[r²SCAN+SOC] AlRuY (P-6m2, no. 187): V/N = 19.7 Å³/atom